First-principles data

Sc$_{4}$PdPt$_{3}$ (No. 166) by SG4 -> density of states within about 0.2 eV of the Fermi level 0.625 states/eV per atom
MgSc$_{2}$SiO$_{6}$ (No. 148) by DSH -> calculated smallest direct gap 8.086 eV
Hg$_{4}$ZnSeTe$_{4}$ (No. 160), -1% [0001] uniaxial strain by Stillinger-Weber (force field) -> energy relative to the unstrained cell 0.492 meV/atom, uniaxial stress, positive in tension -0.501 GPa
Ag$_{9}$Cu$_{3}$Sn$_{4}$ (No. 6), -4.5% equibiaxial strain in (010) by DFT (LDA) -> density of states within about 0.4 eV of the Fermi level 0.269 states/eV per atom
Pb$_{5}$MgSeTe$_{5}$ (No. 156) by WC (remark: doubtful: it includes the strain energy of another functional's geometry) -> energy of formation -0.5 eV/atom
FeSn$_{4}$ (No. 124) by rVV10 -> density of states within about 0.4 eV of the Fermi level 0.610 states/eV per atom
AgBi$_{3}$O$_{6}$ (No. 10) by B3LYP -> calculated smallest direct gap 2.011 eV
ScHfIrCo (F-43m), +1% biaxial strain in the (110) plane by MACE-MPA-0 (machine-learned potential) -> energy relative to the unstrained cell 2.418 meV/atom, mean in-plane stress, positive in tension 2.305 GPa